r²SCAN+rVV10 gives Pt(MeCp)Me3 adsorbed on β-Si3N4(0001) with 6.0 OH and 6.0 NH per nm² (0.67 intact molecules per nm²) (remark: the surface is metastable, as it has a lower form) a net Bader charge on the adsorbate of 0.05 e and a vacuum level shift on adsorption of -0.67 eV. rev-vdW-DF2 predicts that the surface reaction MoCl5* + Si* ⟶ MoCl4* + SiCl* on the Mo(321) slab (remark: this method puts whole depositions too far uphill) has a reaction energy (each species adsorbed separately) of 0.24 eV.